Simulation summary

Hf2TiNi (space group P4mm); HSE06 hybrid DFT; computed VBM–CBM gap 0.00 eV
ScBiAl2O6 (space group R3); MS2; computed VBM–CBM gap 3.08 eV
ZnHgSn2O6 (space group R3); HSE06 hybrid DFT; computed VBM–CBM gap 2.08 eV
Cs2ZnSi (space group Cmcm); SCAN; computed VBM–CBM gap 0.75 eV
Sc2InAl2N5 (space group I4mm); HSEsol; computed VBM–CBM gap 1.64 eV
Na2LiTl2Br5 (space group C2/m); HSEsol; computed VBM–CBM gap 3.74 eV
Sn3S5Se (space group P3m1); DFT-LDA; computed VBM–CBM gap 0.00 eV
γ-InSe, +2.4% equibiaxial strain in (0001), other strain components zero; r²SCANh; computed VBM–CBM gap 0.86 eV [observed: unstrained InSe (rhombohedral, R3m): band gap = 1.32 eV (indirect)]
NaCdClBr2 (space group P2_1/m); ωB97X; computed VBM–CBM gap 9.07 eV
ZnSiN2 (space group I-42d), at 2.5 GPa; evGW0@PBEsol; computed VBM–CBM gap 4.77 eV
RbF2 (space group I4/mmm), under uniaxial strain of +3% in the [100] direction, other dimensions fixed; HSE06 hybrid DFT; computed VBM–CBM gap 0.00 eV
VIrCo (space group P6_3/mmc), biaxially strained by +1.5% in the (0001) plane; HSE06 hybrid DFT; computed VBM–CBM gap 0.00 eV
GaAlSeS (space group P3m1), biaxially strained by -1% in the (0001) plane; HSE06+D3(BJ); computed VBM–CBM gap 2.13 eV
Sr2CdO3 (space group Imm2), biaxially strained by +2.4% in the (001) plane; OFR2; computed VBM–CBM gap 1.42 eV
Ag2SnPbBr6 (space group Cm), biaxially strained by +1% in the (001) plane; r2SCAN meta-GGA; computed VBM–CBM gap 2.88 eV
Cr2Mn (space group Cmcm), +1.6% equibiaxial strain in (010), other strain components zero; PBEsol+DMFT; computed VBM–CBM gap 0.00 eV